Computed values

At the AMSET without the carriers' screening of phonons (r²SCAN's bands fitted to HSE06's, with spin-orbit coupling) level, MgIn2GeN4 [I-42m, no. 121] shows a POP share of the total hole scattering rate at 300 K (pure crystal) of 69 %, an AMSET peak σS² along the most favorable axis divided by σS² along the least favorable axis at equal p-type doping and 300 K of 1.1, a (S²σ)_max for hole doping along the highest-PF axis (AMSET, T = 300 K) of 8.8 μW/(cm K²), an AMSET electrical conductivity at 300 K for a hole concentration of 10¹⁹ cm⁻³ of 42 S/cm and a hole mobility at p = 10¹⁹ cm⁻³ and 300 K (AMSET) of 26 cm²/Vs.
At the r2SCAN level, the (110) Ca2TmTaO6 surface [Imm2, no. 44] (remark: perhaps lowered by a distortion) shows a surface formation energy of 1.07 J/m2.
According to r2SCAN, the (110) BaCuTe2 surface [P2_1/c, no. 14] has a surface formation energy of 0.28 J/m2.
According to r²SCAN, harmonic, AlHf3N2 [P6_3/mmc, no. 194] has a lowest Γ-point optical phonon frequency (r2SCAN, negative if imaginary) of 49 cm-1, a r2SCAN frequency of the highest-lying Γ phonon before the LO-TO correction of 526 cm-1, a lowest r2SCAN vibrational frequency among modes that double the unit cell (negative for an imaginary mode) of 30 cm-1, a largest-magnitude imaginary frequency in the r2SCAN phonon spectrum (shown as negative, 0 if none) of 0 cm-1, an ω_max (r2SCAN) of 555 cm-1 and an avg. phonon freq. (DFT, r2SCAN) of 282 cm-1.
At the r²SCAN+rVV10 level, orthorhombic MgGeN2 [Pna21] shows a bulk modulus B of 165 GPa.
At the r2SCAN level, Y2Ge2O7 [P2_1/c, no. 14] shows a ρ of 4.69 g/cm3, a decomposition energy (negative if stable) of 61 meV/atom and a cohesion energy of 6.05 eV per atom.
At the r²SCAN's bands fitted to HSE06's (with spin-orbit coupling) level, Cd3BeTe4 [P-43m, no. 215] shows an Eg used (HSE06+SOC) of 1.80 eV.
According to r2SCAN, Pt2Ge3 [Pnma, no. 62] has a volume per atom of 17.6 Å³ per atom.
At the an independent-particle absorption spectrum (r²SCAN, shifted to HSE06's gap) level, anti-PbCl2-type Rb2S shows a theoretical maximum solar cell efficiency for a film 50 nm thick of 0.6 % and a calculated energy of the absorption threshold above the fundamental gap of 0.24 eV.
Experimentally, CuGaTe2 (I-42d) has a bulk modulus of 44 GPa (chalcopyrite). According to r²SCAN+rVV10, chalcopyrite CuGaTe2 [I-42d] has a bulk modulus B of 58 GPa.
At the r²SCAN+rVV10 level, GaAlN2 [Pna2_1, no. 33] shows a ρ of 4.78 g/cm3, a decomposition energy (negative if stable) of 2 meV/atom and a cohesion energy of 5.29 eV per atom.
At the r²SCAN+U level, Co2Ge3O8 [Pmn2_1, no. 31] shows a volume per atom of 10.3 Å³ per atom.
According to r²SCAN+U, Sm2NiCoO6 [P21/c] has a shear modulus of 77 GPa and an elastic modulus of 202 GPa.
According to Meep, on r²SCAN with the gap of HSE06, Ge(TeO3)2 [P21/c] has an efficiency of one zone of a flat lens at a wavelength of 532 nm of 22.4 %.
According to r2SCAN, the (011) BaSrPb2O6 surface [Pmn2_1, no. 31] has a surface formation energy of 0.95 J/m2.
According to DD-r²SCANH with spin-orbit coupling, SrUO2(SeO3)2 [P-1, no. 2] has a DD-r2SCANH minimum direct gap minus fundamental gap of 0.01 eV.